diffusion of the pair of substitutional W and a vacancy on Si sites along the (110) twin boundary in MnP-type NiSi
functional: DFT-PBEsol
remark: not checked against measurements
segregation energy from the same defect in bulk NiSi (negative if bound): -1.80 eV

diffusion of the interstitial H along the coincidence interface of Pnma NiSi(010) with two sheets of graphene, matched at 4:21 surface cells, rotated by 12.6°, graphene strained by 2.4% and 1%
functional: r²SCAN+rVV10
remark: the same calculation in r2SCAN missed its lab check; an idealized interface
segregation energy from the same defect in bulk NiSi (negative if bound): -1.58 eV